Compound, Symmetry, Case, Method, Remark, Result
La₄Zn₂In, "R3̄m, #166", "neutral indium antisite on the lanthanum site (10-fold site), 28-atom supercell", r2SCAN, -, density of states within about 0.4 eV of the Fermi energy 0.927 states/eV per atom
ScAg₈Zn₂(110), "C2/m, #12", 11.9-Å-thick slab, r2SCAN, -, electron work function 4.12 eV
angelellite (Fe4As2O11), P-1, -, PBEsol, not the ground state, E_f -1.19 eV/atom
purple plague (AuAl2), Fm-3m, "Nb substituting for Au, 1 in 8", HSE06, -, ΔE_sub 3.08 eV
ScVO₃, "R3c, #161", -, r2SCAN, -, E_f -3.25 eV/atom
Na₂ScSbSe₄, "P2/m, #10", -, r2SCAN, -, computed largest eigenvalue gap in the neighborhood of the Fermi level 1.538 eV; computed occupied-unoccupied gap 1.538 eV
Pt₃In, "C2/m, #12", -, HSE06, -, density of states within about 0.4 eV of the Fermi energy 0.444 states/eV per atom
Cs₂Mn₃Se₄, "Ibam, #72", "bismuth at the manganese position (site 1 of 2), substituted fraction x = 1/12", r2SCAN, not the ground state, ΔE_sub 2.44 eV
ZnMnAsO, "P4mm, #99", "neutral missing oxygen atom, 32-atom supercell", r2SCAN, doubtful, density of states within about 0.4 eV of the Fermi energy 0.296 states/eV per atom
NbWSe4, Pmma, -, rVV10, -, computed band gap 0.00 eV
Nb₂Co₂In(100), "P4/mbm, #127", 10.5-Å-thick slab, PBEsol, -, electron work function 4.20 eV
NaLiH2S2, C2, -, HSE06, -, computed largest eigenvalue gap in the neighborhood of the Fermi level 4.487 eV; computed occupied-unoccupied gap 4.487 eV
Ta5Ru, -, "(010) film, about 14 Å thick ({110} on the underlying cubic axes)", PBEsol, -, cell parameter a 3.204 Å; unit-cell parameter b 4.609 Å; mean NN distance 2.729 Å; thickness t measured between outermost atomic centres 11.34 Å
Co₈Ni₂Pt, "C2/m, #12", -, PBEsol, -, E_f 0.00 eV/atom
Ag₂Cu₇(001), "I4/mmm, #139", 15.2-Å-thick slab, HSE06, doubtful, electron work function 4.21 eV
Ag5Al6, C2/m, "(100) surface, 9.3 Å film", HSE06, -, electron work function 4.11 eV